Relaxed structures from a DFT study of Sc on Zr's site in ZrO2 (P21/c)

They can include metastable forms and reference structures, such as a clean host or a free molecule. Learned potentials proposed many of the starting structures, and made any amorphous part.

A periodic cell (O96ScZr47, net moment 1 μB), relaxed in HSE06:
144
Lattice="-4.2917 -10.4497 -5.2508 4.2917 -10.4497 5.2508 -11.1685 5.2249 5.2802" pbc="T T T"
Zr -3.361 -10.192 -3.717
O -4.952 -9.099 -2.745
O -4.479 -11.77 -2.502
O -4.494 -6.554 -2.494
O -2.61 -14.776 -1.834
O -7.76 -9.554 -1.847
O -2.615 -9.541 -1.832
O -2.629 -4.318 -1.766
Zr -6.067 -10.683 -1.51
Zr -6.055 -5.443 -1.492
Zr -3.813 -13.292 -1.09
Zr -8.97 -8.066 -1.093
Zr -3.83 -8.046 -1.084
O -2.108 -17.387 -0.784
O -7.268 -12.152 -0.764
O -2.107 -12.161 -0.793
O -12.41 -6.942 -0.775
O -7.282 -6.93 -0.779
O -2.103 -6.945 -0.795
O -0.221 -19.622 -0.126
O -5.377 -14.409 -0.12
O -0.224 -14.404 -0.129
O -10.539 -9.181 -0.114
O -5.389 -9.2 -0.117
O -0.223 -9.177 -0.13
O -10.535 -3.951 -0.108
O -5.362 -3.926 -0.132
O -0.239 -3.936 -0.119
O -4.927 -11.73 0.128
O -10.086 -6.496 0.14
O -4.962 -6.524 0.12
O -3.044 -13.968 0.789
O -8.203 -8.754 0.788
O -3.06 -8.732 0.798
O -2.988 -3.567 0.796
O -13.35 -3.489 0.818
O -8.201 -3.52 0.801
Zr -1.345 -18.062 1.106
Zr -6.499 -12.846 1.11
Zr -1.345 -12.833 1.089
Zr -11.646 -7.616 1.121
Zr -6.502 -7.617 1.109
Zr -1.355 -7.597 1.106
Zr -11.638 -2.378 1.124
Zr -6.476 -2.429 1.118
Zr -1.223 -2.334 1.11
Zr -4.245 -15.46 1.533
Zr 0.901 -15.458 1.529
Zr -9.402 -10.231 1.54
Zr -4.255 -10.229 1.529
Zr 0.904 -10.212 1.516
Zr -9.403 -5.005 1.541
Zr 0.915 -5.007 1.531
Zr -4.249 0.215 1.529
Sc -4.315 -5.123 1.606
O -2.541 -11.346 1.837
O -2.526 -6.115 1.833
O -2.559 -0.983 1.85
O -7.683 -0.91 1.849
O -2.536 -16.578 1.851
O -7.698 -11.36 1.86
O -12.837 -6.112 1.856
O -7.705 -6.134 1.855
O -5.809 -14.339 2.512
O -0.649 -14.319 2.494
O -10.965 -9.109 2.519
O -5.816 -9.118 2.512
O -0.661 -9.097 2.503
O -10.968 -3.879 2.519
O -5.85 -3.89 2.535
O -0.635 -3.854 2.503
O -5.804 1.336 2.506
O -0.213 -11.781 2.743
O -5.363 -17.021 2.76
O -10.512 -11.794 2.776
O -5.36 -11.798 2.76
O -10.515 -6.571 2.773
O -5.384 -6.592 2.773
O -0.198 -6.555 2.754
O -10.512 -1.343 2.771
O -5.351 -1.35 2.757
O -8.632 -14.772 3.437
O -3.476 -14.773 3.422
O -3.486 -9.551 3.424
O -8.633 -9.547 3.434
O 1.672 -9.541 3.407
O -8.648 -4.333 3.438
O -3.466 -4.29 3.396
O -8.627 0.894 3.433
Zr -6.921 -15.895 3.742
Zr -6.924 -10.672 3.74
Zr -1.789 -10.666 3.732
Zr -6.927 -5.44 3.74
Zr -1.796 -5.438 3.709
Zr -6.918 -0.235 3.737
Zr -12.075 -10.672 3.755
Zr -12.074 -5.441 3.752
Zr -12.074 -0.222 3.762
Zr 0.437 -13.251 4.109
Zr -4.679 -2.856 4.147
Zr -9.828 -13.281 4.171
Zr -4.671 -13.287 4.162
Zr -9.828 -8.058 4.176
Zr -4.689 -8.062 4.166
Zr 0.47 -8.053 4.153
Zr -9.831 -2.835 4.171
Zr -9.815 2.386 4.16
O -8.123 -12.154 4.491
O -2.96 -12.165 4.471
O 2.19 -12.156 4.485
O -8.127 -6.941 4.493
O -2.978 -6.929 4.471
O -8.122 -1.715 4.481
O -6.245 -9.181 5.147
O -1.09 -9.191 5.134
O -6.245 -3.958 5.154
O -10.943 -11.712 5.411
O -5.785 -11.718 5.392
O -0.61 -11.739 5.383
O -10.946 -6.489 5.401
O -5.793 -6.495 5.398
O -0.638 -6.505 5.385
O -10.944 -1.256 5.399
O -5.794 -1.269 5.393
O -10.911 3.978 5.402
O 1.253 -8.76 6.037
O -3.907 -3.527 6.047
O -9.073 -8.733 6.088
O -3.909 -8.739 6.053
O -9.063 -3.506 6.063
O -9.072 1.72 6.063
Zr -7.358 -7.615 6.377
Zr -2.203 -7.611 6.361
Zr -7.35 -2.391 6.371
Zr -5.096 -10.234 6.793
Zr -5.111 -5.004 6.795
O -8.552 -11.33 7.125
O -8.561 -6.122 7.117
O -3.403 -6.129 7.107
O -8.548 -0.897 7.112
O -6.668 -9.11 7.779
O -6.673 -3.881 7.775
O -6.228 -6.569 8.026
Zr -7.796 -5.44 8.998

A periodic cell (O96ScZr47, charge +1, net moment 2 μB), relaxed in HSE06:
144
Lattice="-4.2917 -10.4497 -5.2508 4.2917 -10.4497 5.2508 -11.1685 5.2249 5.2802" pbc="T T T"
Zr -3.364 -10.192 -3.708
O -4.95 -9.101 -2.738
O -4.481 -11.782 -2.495
O -4.493 -6.558 -2.484
O -2.616 -14.779 -1.831
O -7.757 -9.547 -1.849
O -2.604 -9.517 -1.823
O -2.622 -4.306 -1.748
Zr -6.066 -10.68 -1.507
Zr -6.062 -5.448 -1.493
Zr -3.797 -13.279 -1.084
Zr -8.972 -8.063 -1.094
Zr -3.83 -8.036 -1.07
O -2.119 -17.381 -0.778
O -2.103 -12.156 -0.784
O -12.413 -6.926 -0.764
O -7.29 -6.931 -0.776
O -7.276 -12.13 -0.746
O -2.114 -6.901 -0.718
O -0.219 -19.625 -0.119
O -5.373 -14.396 -0.111
O -0.227 -14.403 -0.118
O -10.539 -9.178 -0.111
O -5.368 -9.192 -0.107
O -0.225 -9.169 -0.124
O -10.539 -3.95 -0.108
O -5.371 -3.92 -0.103
O -0.212 -3.945 -0.116
O -4.928 -11.727 0.137
O -10.083 -6.495 0.14
O -4.982 -6.511 0.12
O -3.041 -13.962 0.796
O -8.201 -8.763 0.786
O -3.036 -8.722 0.822
O -2.902 -3.734 0.753
O -13.344 -3.504 0.814
O -8.211 -3.509 0.808
Zr -1.344 -18.064 1.112
Zr -6.502 -12.834 1.117
Zr -1.338 -12.835 1.099
Zr -1.265 -7.707 1.065
Zr -11.64 -7.613 1.125
Zr -6.515 -7.62 1.11
Zr -11.64 -2.378 1.131
Zr -6.501 -2.4 1.124
Zr -1.24 -2.349 1.115
Zr 0.9 -15.462 1.541
Zr -9.405 -10.231 1.546
Zr -4.253 -10.232 1.541
Zr 0.938 -10.241 1.528
Zr -9.405 -5.006 1.539
Zr 0.93 -5.005 1.528
Zr -4.241 0.216 1.534
Zr -4.237 -15.452 1.55
Sc -4.449 -5.053 1.57
O -2.535 -11.341 1.843
O -2.536 -16.579 1.86
O -7.711 -11.376 1.88
O -2.654 -6.214 1.866
O -12.844 -6.119 1.873
O -7.705 -6.132 1.86
O -2.561 -0.987 1.863
O -7.688 -0.891 1.851
O -5.805 -14.33 2.515
O -0.648 -14.324 2.512
O -10.967 -9.113 2.526
O -5.815 -9.108 2.518
O -0.633 -9.126 2.504
O -10.965 -3.878 2.525
O -5.878 -3.873 2.546
O -0.644 -3.879 2.507
O -5.804 1.348 2.5
O -0.271 -6.558 2.728
O -5.362 -17.017 2.757
O -10.517 -11.798 2.783
O -5.36 -11.785 2.765
O -0.209 -11.795 2.752
O -10.515 -6.574 2.774
O -5.385 -6.57 2.769
O -10.507 -1.337 2.773
O -5.357 -1.337 2.762
O -3.427 -4.216 3.286
O -8.619 -14.756 3.417
O -3.475 -14.769 3.432
O -8.63 -9.54 3.433
O -3.482 -9.545 3.427
O 1.683 -9.548 3.418
O -8.649 -4.337 3.441
O -8.62 0.908 3.426
Zr -6.92 -15.892 3.738
Zr -6.93 -10.672 3.749
Zr -1.79 -10.668 3.737
Zr -12.072 -5.447 3.744
Zr -6.917 -0.224 3.745
Zr -12.073 -10.673 3.763
Zr -6.94 -5.444 3.756
Zr -1.761 -5.38 3.76
Zr -12.064 -0.215 3.771
Zr 0.426 -13.249 4.129
Zr -4.675 -2.842 4.146
Zr -9.826 -13.285 4.176
Zr -4.68 -13.282 4.167
Zr -9.83 -8.064 4.182
Zr -4.698 -8.056 4.155
Zr 0.476 -8.056 4.155
Zr -9.807 -2.828 4.16
Zr -9.807 2.39 4.165
O -2.98 -6.888 4.396
O -2.966 -12.158 4.477
O 2.173 -12.165 4.514
O -8.134 -12.141 4.511
O -8.135 -6.938 4.508
O -8.115 -1.713 4.481
O -1.089 -9.177 5.127
O -6.244 -9.177 5.15
O -6.237 -3.957 5.158
O -10.95 -11.712 5.419
O -5.789 -11.714 5.397
O -0.618 -11.733 5.388
O -10.943 -6.485 5.405
O -5.794 -6.499 5.398
O -0.644 -6.485 5.379
O -10.926 -1.27 5.4
O -5.793 -1.271 5.4
O -10.925 3.97 5.415
O 1.25 -8.755 6.033
O -3.901 -8.72 6.034
O -3.88 -3.56 6.004
O -9.068 -8.748 6.092
O -9.061 -3.517 6.062
O -9.058 1.716 6.067
Zr -7.352 -7.626 6.383
Zr -2.194 -7.613 6.357
Zr -7.345 -2.397 6.379
Zr -5.096 -10.222 6.79
Zr -5.108 -5.006 6.792
O -8.556 -6.144 7.143
O -3.397 -6.134 7.093
O -8.556 -0.912 7.123
O -8.566 -11.35 7.16
O -6.668 -9.113 7.782
O -6.674 -3.89 7.781
O -6.221 -6.57 8.033
Zr -7.787 -5.449 9.017

A periodic cell (O96ScZr47, net moment 1 μB), relaxed in HSE06:
144
Lattice="-4.2917 -10.4497 -5.2508 4.2917 -10.4497 5.2508 -11.1685 5.2249 5.2802" pbc="T T T"
Zr -3.395 -10.229 -3.717
O -4.953 -9.105 -2.741
O -4.501 -11.805 -2.489
O -4.489 -6.57 -2.501
O -2.605 -4.328 -1.851
O -2.628 -14.781 -1.835
O -7.768 -9.549 -1.829
O -2.623 -9.546 -1.813
Zr -6.061 -10.673 -1.513
Zr -6.055 -5.445 -1.501
Zr -3.806 -13.277 -1.089
Zr -8.965 -8.058 -1.087
Zr -3.826 -8.03 -1.08
O -2.118 -17.383 -0.789
O -7.258 -12.155 -0.77
O -2.1 -12.17 -0.787
O -12.414 -6.939 -0.772
O -7.277 -6.933 -0.779
O -2.093 -6.929 -0.757
O -0.23 -19.633 -0.119
O -5.376 -14.393 -0.102
O -0.225 -14.405 -0.127
O -10.536 -9.177 -0.11
O -5.361 -9.182 -0.109
O -0.228 -9.179 -0.124
O -10.541 -3.959 -0.109
O -0.22 -3.967 -0.125
O -5.423 -3.924 -0.124
O -4.923 -11.719 0.14
O -10.086 -6.494 0.141
O -4.956 -6.491 0.108
O -3.045 -13.957 0.803
O -8.2 -8.739 0.801
O -3.043 -8.69 0.841
O -3.034 -3.564 0.784
O -13.359 -3.519 0.818
O -8.222 -3.497 0.814
Zr -1.344 -18.065 1.107
Zr -6.499 -12.831 1.12
Zr -1.329 -12.845 1.111
Zr -1.256 -7.707 1.063
Zr -11.645 -7.616 1.12
Zr -6.484 -7.599 1.108
Zr -11.646 -2.396 1.122
Zr -6.492 -2.395 1.118
Zr -1.371 -2.412 1.1
Zr 0.911 -15.455 1.523
Zr 0.935 -10.256 1.535
Zr -9.399 -10.223 1.539
Zr -4.245 -10.23 1.543
Zr -9.4 -5.005 1.541
Zr 0.912 -5.006 1.524
Sc -4.367 -4.948 1.537
Zr -4.246 0.219 1.534
Zr -4.238 -15.451 1.552
O -2.536 -16.576 1.849
O -2.526 -11.339 1.833
O -7.695 -6.12 1.849
O -2.607 -6.148 1.818
O -7.686 -0.887 1.849
O -2.54 -0.904 1.846
O -7.694 -11.347 1.859
O -12.851 -6.126 1.867
O -5.813 -14.328 2.518
O -0.653 -14.346 2.506
O -10.968 -9.111 2.521
O -5.811 -9.11 2.513
O -0.636 -9.135 2.5
O -10.968 -3.885 2.526
O -5.862 -3.855 2.542
O -0.678 -3.91 2.507
O -5.812 1.349 2.504
O -0.262 -6.578 2.724
O -5.361 -17.018 2.759
O -10.517 -11.797 2.776
O -5.359 -11.788 2.763
O -0.204 -11.811 2.757
O -10.518 -6.573 2.769
O -5.372 -6.576 2.759
O -10.506 -1.346 2.768
O -5.352 -1.331 2.765
O -8.634 -14.783 3.434
O -3.488 -14.78 3.436
O -8.635 -9.551 3.435
O -3.485 -9.566 3.432
O 1.68 -9.556 3.424
O -8.642 -4.34 3.44
O -3.479 -4.318 3.438
O -8.631 0.899 3.434
Zr -6.923 -15.897 3.737
Zr -6.927 -10.672 3.746
Zr -1.77 -10.687 3.737
Zr -12.084 -5.453 3.743
Zr -6.911 -5.444 3.737
Zr -12.069 -0.223 3.746
Zr -6.918 -0.222 3.742
Zr -12.076 -10.674 3.753
Zr -1.772 -5.39 3.778
Zr -4.687 -8.059 4.144
Zr -9.832 -13.291 4.177
Zr -4.68 -13.284 4.169
Zr 0.476 -13.317 4.177
Zr -9.825 -8.059 4.173
Zr 0.475 -8.06 4.15
Zr -9.807 -2.836 4.161
Zr -4.672 -2.847 4.157
Zr -9.829 2.389 4.176
O -2.951 -6.947 4.391
O -8.125 -12.166 4.484
O -2.975 -12.162 4.469
O 2.178 -12.167 4.472
O -8.121 -6.937 4.486
O -8.112 -1.721 4.477
O -6.241 -9.179 5.142
O -1.089 -9.174 5.124
O -6.242 -3.96 5.16
O -10.95 -11.722 5.401
O -5.795 -11.717 5.393
O -0.637 -11.715 5.388
O -10.94 -6.493 5.403
O -5.783 -6.498 5.39
O -0.642 -6.48 5.382
O -10.922 -1.279 5.397
O -5.795 -1.265 5.399
O -10.949 3.95 5.409
O -3.909 -8.718 6.045
O 1.237 -8.732 6.04
O -9.058 -8.742 6.06
O -9.068 -3.516 6.067
O -3.912 -3.506 6.064
O -9.063 1.711 6.068
Zr -7.346 -7.623 6.368
Zr -2.195 -7.621 6.353
Zr -7.348 -2.396 6.378
Zr -5.098 -10.224 6.79
Zr -5.108 -5.003 6.793
O -8.553 -11.362 7.119
O -8.543 -6.137 7.125
O -3.387 -6.117 7.075
O -8.559 -0.907 7.116
O -6.668 -9.111 7.772
O -6.675 -3.886 7.783
O -6.215 -6.572 8.026
Zr -7.779 -5.457 9.02

A periodic cell (O96ScZr47, charge -1), relaxed in HSE06:
144
Lattice="-4.2917 -10.4497 -5.2508 4.2917 -10.4497 5.2508 -11.1685 5.2249 5.2802" pbc="T T T"
Zr -3.393 -10.231 -3.72
O -4.952 -9.099 -2.743
O -4.5 -11.79 -2.488
O -4.492 -6.562 -2.503
O -2.609 -14.771 -1.835
O -2.624 -9.554 -1.832
O -7.772 -9.547 -1.823
O -2.612 -4.33 -1.842
Zr -6.063 -10.674 -1.513
Zr -6.05 -5.441 -1.496
Zr -3.818 -13.287 -1.095
Zr -8.965 -8.059 -1.08
Zr -3.826 -8.045 -1.086
O -2.102 -17.385 -0.786
O -7.257 -12.161 -0.777
O -2.106 -12.164 -0.783
O -12.414 -6.94 -0.768
O -7.275 -6.925 -0.773
O -2.1 -6.945 -0.793
O -0.229 -19.631 -0.122
O -5.375 -14.402 -0.114
O -0.221 -14.405 -0.128
O -10.535 -9.178 -0.107
O -5.383 -9.187 -0.115
O -0.22 -9.19 -0.126
O -10.537 -3.955 -0.106
O -0.224 -3.96 -0.128
O -5.414 -3.93 -0.138
O -4.925 -11.722 0.138
O -10.088 -6.492 0.147
O -4.94 -6.507 0.112
O -3.044 -13.965 0.797
O -8.199 -8.735 0.806
O -3.051 -8.741 0.795
O -13.358 -3.513 0.818
O -8.211 -3.508 0.811
O -3.051 -3.495 0.786
Zr -1.342 -18.059 1.108
Zr -6.494 -12.844 1.111
Zr -1.336 -12.841 1.11
Zr -11.649 -7.615 1.124
Zr -6.474 -7.595 1.113
Zr -1.35 -7.599 1.116
Zr -11.647 -2.392 1.124
Zr -6.469 -2.422 1.121
Zr -1.371 -2.405 1.099
Zr -4.244 -15.454 1.536
Zr 0.909 -15.451 1.524
Zr -9.394 -10.223 1.539
Zr -4.246 -10.228 1.534
Zr 0.904 -10.227 1.53
Zr -9.4 -5.001 1.549
Zr 0.905 -5.005 1.528
Zr -4.248 0.224 1.535
Sc -4.228 -5.014 1.557
O -2.537 -16.574 1.848
O -2.538 -11.354 1.846
O -2.533 -0.885 1.842
O -7.689 -11.35 1.853
O -12.848 -6.125 1.862
O -7.7 -6.123 1.851
O -2.513 -6.135 1.854
O -7.685 -0.907 1.857
O -5.815 -14.336 2.514
O -0.652 -14.337 2.499
O -10.96 -9.106 2.522
O -5.811 -9.12 2.51
O -0.659 -9.104 2.508
O -10.97 -3.882 2.524
O -5.836 -3.877 2.538
O -0.649 -3.881 2.505
O -5.812 1.342 2.515
O -5.363 -17.019 2.767
O -10.51 -11.794 2.776
O -5.361 -11.799 2.766
O -0.209 -11.793 2.759
O -10.519 -6.568 2.777
O -5.38 -6.594 2.772
O -0.181 -6.566 2.761
O -10.512 -1.347 2.777
O -5.348 -1.341 2.763
O -8.635 -14.778 3.44
O -3.486 -14.777 3.428
O -8.633 -9.554 3.437
O -3.48 -9.552 3.426
O 1.674 -9.549 3.419
O -8.641 -4.332 3.44
O -3.47 -4.318 3.444
O -8.632 0.895 3.441
Zr -6.923 -15.897 3.745
Zr -6.921 -10.673 3.742
Zr -1.772 -10.679 3.74
Zr -6.903 -5.439 3.727
Zr -1.793 -5.447 3.717
Zr -6.92 -0.23 3.741
Zr -12.073 -10.671 3.752
Zr -12.085 -5.445 3.757
Zr -12.078 -0.226 3.755
Zr -4.673 -2.857 4.146
Zr -9.832 -13.286 4.178
Zr -4.671 -13.286 4.168
Zr 0.473 -13.305 4.18
Zr -9.823 -8.055 4.175
Zr -4.682 -8.059 4.157
Zr 0.474 -8.055 4.156
Zr -9.831 -2.841 4.179
Zr -9.834 2.389 4.177
O -8.121 -12.167 4.482
O -2.973 -12.16 4.476
O 2.185 -12.158 4.457
O -8.118 -6.938 4.483
O -2.971 -6.945 4.479
O -8.121 -1.717 4.485
O -6.241 -9.18 5.142
O -1.09 -9.179 5.136
O -6.242 -3.957 5.156
O -10.94 -11.72 5.403
O -5.793 -11.718 5.397
O -0.637 -11.712 5.389
O -10.942 -6.499 5.41
O -5.786 -6.492 5.398
O -0.639 -6.496 5.389
O -10.942 -1.27 5.407
O -5.793 -1.265 5.395
O -10.944 3.953 5.404
O 1.241 -8.73 6.049
O -9.059 -8.735 6.065
O -3.911 -8.739 6.061
O -9.064 -3.509 6.073
O -3.913 -3.509 6.063
O -9.063 1.713 6.066
Zr -7.353 -7.611 6.371
Zr -2.203 -7.614 6.364
Zr -7.35 -2.389 6.374
Zr -5.097 -10.232 6.798
Zr -5.109 -5 6.796
O -8.548 -11.349 7.11
O -8.55 -6.12 7.113
O -3.4 -6.123 7.106
O -8.546 -0.895 7.113
O -6.667 -9.107 7.773
O -6.672 -3.88 7.78
O -6.221 -6.568 8.026
Zr -7.787 -5.45 9.009
